First-principles data

At the HSE06 ΔSCF on r2SCAN+rVV10 geometries level, a C atom (bonded to 3 H and Si; C-Si 1.85 Å) of intact adsorbed SiMe3(NHSiMe3) on dried amorphous SiO2, with strained, exposed Si and 1.4 free OH per nm² (coverage 0.69 per nm²) (remark: not checked against measurements; one small patch, and a learned potential made the glass; the surface is metastable, as it has a lower form) shows a core-level C 1s binding-energy shift (relative to C bonded to 3 H and Si in gaseous SiMe3(NHSiMe3)) of 0.30 eV.